gas-phase ion-pair formation e⁻ + GaMe2Cl → GaMe2⁺ + Cl⁻ + e⁻ by PBE0-D3(BJ)//ωB97X-D3(BJ) (remark: not checked against measurements) -> thermochemical threshold Eth(0 K) 7.05 eV
gas-phase dissociative electron attachment e⁻ + FeCp(SiH3)(CO) → FeCp(CO) + SiH3⁻ by PBE0-D3(BJ)//ωB97X-D3(BJ) (remark: not checked against measurements) -> thermochemical threshold Eth(0 K) 0.58 eV
gas-phase dissociative electron attachment e⁻ + BCl(OiPr) → BCl⁻ + OiPr by PBE0-D3(BJ)//ωB97X-D3(BJ) (remark: not checked against measurements) -> thermochemical threshold Eth(0 K) 4.26 eV
gas-phase dissociative electron attachment e⁻ + GeMe3(tBu) → GeMe2(tBu) + CH3⁻ by B2GP-PLYP-D3(BJ)//ωB97X-D3(BJ) (remark: not checked against measurements) -> thermochemical threshold Eth(0 K) 3.44 eV
the gas-phase ion-pair formation e⁻ + AlMe2(O2CH) → AlMe2⁺ + O2CH⁻ + e⁻ by CCSD(T)//ωB97X-D3(BJ) (remark: not checked against measurements) -> thermochemical threshold Eth(0 K) 8.78 eV
dissociative electron attachment to gas-phase VCl3(NCO) forming NCO⁻ and VCl3 by B2GP-PLYP-D3(BJ)//ωB97X-D3(BJ) (remark: not checked against measurements) -> thermochemical threshold Eth(0 K) 0.03 eV
the gas-phase dissociative electron attachment e⁻ + RhMe2 → RhMe⁻ + CH3 by PBE0-D3(BJ)//ωB97X-D3(BJ) (remark: not checked against measurements) -> thermochemical threshold Eth(0 K) 1.52 eV
gas-phase dissociative ionization e⁻ + ScCl3(OMe2) → ScCl2(OMe2)⁺ + Cl + 2 e⁻ by r2SCAN-D4//ωB97X-D3(BJ) (remark: not checked against measurements) -> thermochemical threshold Eth(0 K) 11.23 eV